Simulation summary

[SevenNet-l3i5 (machine-learned potential)] tetragonal Ca2PSbSr (P4mm, #99) (remark: doubtful: it relaxed to a cell whose proportions differ from the given one's by over 8%): bulk modulus B_0 = 26 GPa